Computed values

Q: What does HSE06 on r²SCAN geometries give for an O atom (bonded to 1 In, 1 Ga and 2 Zn; 3.75 Å from the defect) at interstitial H (charge +1; as a hydroxyl; nearest metals Zn at 2.3 Å, Ga at 2.5 Å, In at 2.6 Å, Zn at 2.8 Å and In at 2.9 Å) in InGaZnO4 in a low-density amorphous state at 5.53 g/cm³ (remark: such values missed their lab check; a learned potential made the glass)?
A: The ¹⁷O quadrupolar coupling constant C_Q is 3.08 MHz.